{"compound": "vacancy-ordered double perovskite Cs₂RuBr₆", "method": "vdW-DF2", "volume [Å³/atom]": 36.2}